Mo3Al in Pm-3n, Al on Mo's site / RPBE + dilute-defect thermodynamics (remark: not checked against measurements) / effective formation energy at 300 °C in the stoichiometric crystal 1.24 eV / effective defect formation energy E_f,eff from the local Arrhenius slope of concentration at 300 °C, off-stoichiometric with 0.2 at.% excess Al 0.00 eV / effective defect formation energy E_f,eff from the local Arrhenius slope of concentration at 300 °C, off-stoichiometric with 0.2 at.% excess Mo 2.48 eV
gaseous IrOBr3, name: tribromooxoiridium / ωB97M-V without VV10//ωB97X-D3(BJ) (remark: not checked against measurements) / orientationally averaged static electronic polarizability 16.3 Å^3
isolated neutral Ar–Sb atom pair, lowest electronic state found, relative to the separate atoms / scalar-relativistic Hartree-Fock (remark: not checked against measurements) / interaction energy ΔE_int at 2 Å 5.905 eV / interaction energy ΔE_int at 2.2 Å 3.873 eV / interaction energy ΔE_int at 2.4 Å 2.672 eV / interaction energy ΔE_int at 2.6 Å 1.618 eV / interaction energy ΔE_int at 2.8 Å 0.973 eV / interaction energy ΔE_int at 3 Å 0.581 eV
gas-phase reaction SbH2(SiH3) → SbH + SiH4 / CCSD(T)//PBE0-D3(BJ) (remark: not checked against measurements) / reaction enthalpy at 298 K 114.3 kJ mol⁻¹
interstitial Li in amorphous Sc2O3, Fermi level at mid-gap / r²SCAN (remark: not checked against measurements; a learned potential made the glass) / lowest-energy charge state 1 e
the aqueous conversion of [Cu(C2H4N4)(OH)] (linear, singlet, ligand bound by 1 ring N, protonated at ring N) to [Cu(C2H3N4)(H2O)] (linear, singlet, ligand bound by 1 ring N), balanced by liquid water; ligand, in any protonation state: 3-amino-1,2,4-triazole / ωB97M-V/SMD//B3LYP-D4 with no outer waters (remark: not checked against measurements) / standard ΔG at 25 °C 10.4 kJ mol⁻¹
alpha-quartz silica in P3221, #154, Nb-on-Si substitution, net spin 0 μB at charge +1 and 1 μB at charge 0 / HISS (remark: such values missed their lab check) / relaxation energy in charge state +1, from the equilibrium geometry of charge state 0 1.56 eV / Huang–Rhys factor S for relaxation in charge state +1 from the geometry of charge state 0 40 / effective phonon energy at charge +1, +1/0 configuration coordinate 33 meV / relaxation energy in charge state 0, from the equilibrium geometry of charge state +1 1.43 eV / Huang–Rhys factor S for relaxation in charge state 0 from the geometry of charge state +1 35 / effective phonon energy at charge 0, +1/0 configuration coordinate 34 meV
tetragonal perovskite BTO, In-on-Ba substitution / HSE (remark: the perfect host is probably unstable at 0 K; this method missed its lab check on levels) / full width at half maximum of the emission band at 300 K for hole capture at charge 0 0.61 eV
gas-phase reaction Al(CH3CH(CH2)CH3)2(CH2CHCH2) → AlH(CH3CH(CH2)CH3)(CH2CHCH2) + CH3C(CH2)CH3 / ωB97M(2)//PBE0-D3(BJ) (remark: the same calculation in ωB97M-V missed its lab check) / reaction enthalpy at 298 K 101.7 kJ mol⁻¹
intermediate in the insertion reaction Ti(CH3)Cl3 + SiH2 → Ti(SiH2Cl)(CH3)Cl2 in the gas phase, singlet, with both the old and the new bonds / r2SCAN-D4//ωB97X-D3(BJ) (remark: not checked against measurements) / H_rel (298 K, separated reactants as zero) -143.4 kJ mol⁻¹
polar orthorhombic ZrO2 (space group 29) with a cation-site Ti fraction of 12.5%, stress-free, one quasi-random Zr28Ti4O64 cell, lowest unconstrained path found for polarization reversal in 32 formula units / DFT-LDA (remark: not checked against measurements) / ferroelectric switching barrier 24.8 meV per formula unit
reaction of Mo(C6H6)2 gas with 12 HCOOH gas to form solid molybdenum, 24 CO(g) and 18 H2(g) / ωB97M(2) with measured sublimation enthalpies (remark: the same calculation in ωB97M-V missed its lab check) / ΔH_rxn(298 K) 16.90 eV